Simulation summary

Compound; Space group; System; expt.; Method; Remark; Result
TiAl₂; Pmmn; neutral aluminum antisite on the titanium site (Al_Ti), 24-atom cell, Al-rich; -; MACE-MPA-0 (machine-learned potential); -; E_form -0.34 eV
CrGeO4; I41md; (110) surface, 4.4 Å film; -; BEEF-vdW; -; conduction band minimum below the vacuum level 6.74 eV
Nb₃WSi₂C₆; P3m1; -; -; r2SCAN+SOC; -; N(E) within ~0.4 eV of EF 0.402 states/eV per atom
YAuO₂; R3̄m; -; -; DFT-PBEsol; without LO-TO splitting; maximum zone-center phonon frequency (no LO-TO splitting) 657 cm^-1
TeSe; P2₁2₁2₁; (0 1 0) facet, 9.9 Å film; bulk Se0.5Te0.5 (alloy, P3121): optical gap = 0.75 eV (approximate, nominal composition, optical absorption); TASK; -; theoretical bandgap energy 0.00 eV
MgSc₄In₃; Pmma; zirconium replacing scandium (Zr_Sc) (site 2 of 2), 1 in 16; -; HSE12s; -; N(E) within ~0.4 eV of EF 0.570 states/eV per atom
TiAu₂Zn₂; Cmcm; (0 0 1) facet, 8.6 Å film; -; BEEF-vdW; -; E_vac − EF 4.61 eV
DyAu₂Al₂; P4/nmm; -; -; PET-OMat-S (machine-learned potential); -; "polycrystalline shear modulus in the Voigt-Reuss-Hill approximation 24.36 GPa; polycrystalline Young's modulus (Hill) 67.59 GPa; C11 128.3 GPa; C12 68.11 GPa; C13 99.31 GPa; C33 126.7 GPa"
AlB₇N₄P₄; Cm; nanosheet, 1 layer; -; OFR2; -; N(E) within ~0.2 eV of EF 0.054 states/eV per atom
orthorhombic Cd₂SnO₄; -; rhodium replacing cadmium (Rh_Cd), 1 in 8; -; DFT-PBEsol; doubtful: the moment doesn't fit the electron count, so bands are partly filled on this k-mesh; "total spin moment per cell 2.686 μ_B; maximum atom-resolved spin moment 1.796 μ_B"
Ti₂As; Pnma; -; -; TM; -; N(E) within ~0.4 eV of EF 0.827 states/eV per atom
RhPtCu2; R3m; -; -; PET-OMAD-S (machine-learned potential); -; "C44 58.26 GPa; isotropic Poisson ratio (VRH) 0.324; vL (polycrystal) 4.859 km s⁻¹; polycrystalline shear wave velocity 2.478 km s⁻¹; Debye temperature from elastic constants 351.4 K"